- Fe2Co, (010) film, about 8 Å thick ({110} on the underlying cubic axes), with Al for the outermost Fe: r2SCAN meta-GGA WF 4.44 eV
- TiNbO4(100) surface (I-4m2), 7.8 Å film: GGA-PBEsol WF 3.86 eV
- HfZrZn(110) surface (I4mm), 9.1 Å film: GGA-PBE WF 4.17 eV
- Pt2Ga3 (P-3m1), (0001) surface, 5.2 Å film: GGA-PBE WF 4.47 eV
- Zn2PBr (R3m), sheet, 3 layers: PBE+D3(BJ) (remark: doubtful) WF 4.12 eV
- TiHfCN(11-20) surface (R3m), 4.7 Å film: GGA-PBEsol WF 3.59 eV
- NiCdSn2 (P-3m1), (10-10) surface, 11.0 Å film: vdW-DF2 WF 4.19 eV
- Ag2Al3, slab cut parallel to the (001) plane, about 10 Å thick (on the ordered crystal's own axes), with In for the outermost Al: GGA-PBE WF 4.05 eV
- ordered Ga0.5Al0.5Sb(11-20) surface (R3m), 6.5 Å film: PBE+D3 WF 4.77 eV
- ordered Hf0.5Ti0.5Si2(001) surface (P2/c), 6.3 Å film: GGA-PBE WF 4.21 eV
- zinc tin antimonide, slab cut parallel to the (001) plane, about 14 Å thick: GGA-PBEsol WF 4.59 eV
- Hf3CN2(001) surface (I4/mmm), 20.7 Å film: GGA-PBE WF 2.33 eV
- Ru3Rh(010) surface (Pmmn), 8.6 Å film: GGA-PBE WF 5.07 eV
- TiCoSi(10-10) surface (P-62m), 5.2 Å film: r2SCAN meta-GGA WF 3.77 eV
- Nb2CN(11-20) surface (R-3m), 7.9 Å film: r2SCAN meta-GGA WF 3.57 eV
- NbSnS4 (P2/m), 2D form, 1 layer: DFT-LDA WF 5.95 eV